Computed values

orthorhombic Ba2SiS4 [No. 62], (001) facet, outermost layer Ba, subsurface 2 S, BaS2, Si, Si and BaS, from the bulk band edges by HSE -> electron affinity 1.0 eV
monoclinic CaBi2O4 [No. 12], (20-1) facet, outermost layer BiO, subsurface O, from the bulk band edges by HSE -> electron affinity 2.9 eV
huntite-type LaSc3(BO3)4, (11-23) facet, outermost layer O, subsurface 2 O, O and La, from the bulk band edges by r²SCAN -> electron affinity 1.9 eV
monoclinic Ag2Ga2Te3Se [No. 5], (11-1) facet, outermost layer Se, subsurface AgGa, from the bulk band edges by r2SCAN+rVV10 -> electron affinity 4.5 eV
SrZnTeO5 [C2/c], (001) surface, ending in half a plane of SrZnO over 2 O, from the bulk band edges by r²SCAN -> electron affinity 3.5 eV
Tl6TeO6 [R-3], (01-12) surface, ending in TlO over Tl, from the bulk band edges by r²SCAN -> electron affinity 2.7 eV
dittmarite-type KMgPO4·H2O, (100) facet, outermost layer O, subsurface H, from the bulk band edges by r²SCAN -> electron affinity 0.9 eV
beta-SbO2 [C2/c], (100) surface, ending in half a plane of Sb over O, from the bulk band edges by HSE -> electron affinity 3.0 eV